Calculated properties

GeSb2Te4 (R3m), sheet, 1 layer | rev-vdW-DF2 (remark: doubtful) | electron affinity (EA): 4.38 eV
Zr2PtSe2S4, 2D slab | HSE06@PBE | calculated energy band gap: 1.97 eV
In3As2Sb (P3m1), (11-20) surface, 6.6 Å film | DFT (LDA) | IP: 4.93 eV
CsBa2PI2 (P-6m2, #187), tellurium atom occupying an iodine lattice site (TeI), 1 of 8 replaced | SevenNet-l3i5 (machine-learned potential) | ΔE_sub: 0.89 eV